Calculated properties

compound & theory & As-H bond length to the leaving ligand in the reactant [Å] & Wiberg-Mayer bond order to the leaving group (total) & relaxed force constant of the breaking bond [N/m] & Q_Bader(L), L = leaving ligand, reactant geometry [e] & electronic dissociation energy to unrelaxed fragments [kJ/mol] \\
\hline
gas-phase reaction AsH2 → AsH + H & PBE0-D3(BJ) & 1.523 & 1.00 & 280 & -0.27 & 299 \\